Computed values

IrCr2V8 [C2/m] by DFT (r2SCAN) (remark: metallic, and in good metals electrons carry most of the heat) -> ratio of bulk modulus to shear modulus 3.31, vl 6.26 km/s, shear wave velocity 2.90 km/s, average sound speed v_avg 3.27 km/s, Debye temperature (ΘD) 415 K, κph,min 1.2 W m⁻¹ K⁻¹
Cu2HgGeSeS3 [Cm] by DFT (r2SCAN) -> ratio of bulk modulus to shear modulus 2.63, vl 4.36 km/s, shear wave velocity 2.19 km/s, average sound speed v_avg 2.45 km/s, Debye temperature (ΘD) 266 K, κph,min 0.65 W m⁻¹ K⁻¹